First-principles data

DFT-r2SCAN run on IrHS₂ (space group Pnnm) finished: ΔHf = -0.37 eV atom⁻¹